First-principles data

Q: What does r²SCAN give for a Ru substitutional on Sn in fluorite-type PtSn2 (substitution level 1/16) (remark: doubtful)?
A: The substitution energy is 1.7 eV.

Q: What does N12 give for Bi substituting for Sn (site 2 of 2) in Pd15AgSn4 in P4/mmm (1 in 8)?
A: The density of states within about 0.4 eV of the Fermi level is 0.595 states/eV per atom.

Q: What does HSE give for Hf2TiSiC4 in No. 156?
A: The calculated widest gap near the Fermi level is 1.605 eV and the calculated gap between filled and empty levels is 1.605 eV.

Q: What does r2SCAN+rVV10 give for the (10-11) La6Al7 surface in No. 166 (5.0 Å thick)?
A: The work function is 2.7 eV.

Task: estimate the r²SCAN result for the (11-20) VMo2C2 surface in No. 166 (7.4 Å thick).
Answer: calculated band gap 0.0 eV

Q: What does r2SCAN+rVV10+SOC give for a neutral Pt-on-Sn antisite (9-fold site) in BaPtSn3 in I4mm (25-atom cell, from the pure elements)?
A: The defect formation energy is 0.1 eV.

Q: What does GGA-PBEsol give for Ca3Pd2Sn3 in No. 12?
A: The lowest optical phonon at the zone centre (negative if imaginary) is 39.99 cm⁻¹.

Task: estimate the rev-vdW-DF2 result for the (110) NbRu5Al4 surface in No. 123 (8.6 Å thick).
Answer: calculated band gap 0.0 eV

Task: estimate the GGA-PBEsol result for the (100) CeNi2P2 surface in No. 139 (7.8 Å thick).
Answer: mean distance to the nearest neighbour 2.340 Å, distance between the film's outermost nuclei 5.970 Å and shortest distance between two atoms 2.175 Å

Task: estimate the r²SCAN result for V2Co3NiSi6 in No. 160.
Answer: lattice constant a 3.782 Å and lattice constant c 37.71 Å

Task: estimate the HSE result for a neutral Ti vacancy (site 3 of 3) in ordered MgHf0.5Ti1.5O5 in No. 8 (48 atoms/cell).
Answer: calculated widest gap near the Fermi level 2.272 eV, calculated gap between filled and empty levels 2.272 eV, net spin moment of the cell 0.000 μB and largest spin moment on one atom 0.784 μB

Q: What does r²SCAN give for Ca3ScCu4 in No. 123?
A: The volume is 21 Å³ per atom.

Q: What does SevenNet-0 (machine-learned potential) give for a neutral Hf vacancy (site 1 of 2) in MgHf4S8 in No. 12 (pure-element reservoirs, 26-atom supercell)?
A: The defect formation energy is 4.1 eV.

Task: estimate the r²SCAN result for a neutral B interstitial in Hf5Ta2C7 in P-1 (28-atom cell, from the pure elements).
Answer: defect formation energy 3.8 eV

Task: estimate the HSE result for the (100) surface of Fe4Ni5 in I4/mmm (7.5 Å film).
Answer: calculated band gap 0.0 eV

Q: What does r²SCAN give for a Zn substitutional on Mn in Na3Mn2SbO6 in No. 12 (substitution level 1/6)?
A: The net spin moment of the cell is 5 μB and the largest spin moment on one atom is 4.385 μB.

Task: estimate the r²SCAN result for SrYCuSeTe2 in Cmcm.
Answer: energy of formation -1.5 eV per atom

Task: estimate the r²SCAN result for Mg2MnRh3 in P4/mmm.
Answer: lattice constant a 3.063 Å and lattice constant c 9.236 Å

Task: estimate the r²SCAN result for CuInSn2 in No. 123.
Answer: lattice constant a 3.215 Å, lattice constant c 8.811 Å, density 7.583 g/cm³, mean distance to the nearest neighbour 2.951 Å and shortest distance between two atoms 2.863 Å

Q: What does r²SCAN give for WSi3O8 in No. 71 (remark: doubtful: the cell and its end members may not have kept one structure)?
A: The energy of mixing from SiO2 and WO2 in the P42/mnm structure is 200.6 meV/atom.

Q: What does r²SCAN give for the (10-10) surface of CaPt2 in P63/mmc (13.9 Å film)?
A: The work function is 3.3 eV.

Task: estimate the vdW-DF2 result for neutral antisite P on the Pb sublattice in KPbP in No. 186 (pure-element reservoirs, 24-atom supercell) (remark: doubtful: it includes the strain energy of another functional's geometry).
Answer: defect formation energy 0.5 eV

Q: What does MS-B86bl give for ordered Mg0.25Cd0.75O in No. 47?
A: The energy of formation is -1.3 eV per atom.

Q: What does GGA-PBEsol give for a Mn substitutional on Ge in thortveitite-type indium germanate (substitution level 1/6)?
A: The net spin moment of the cell is 3 μB and the largest spin moment on one atom is 2.285 μB.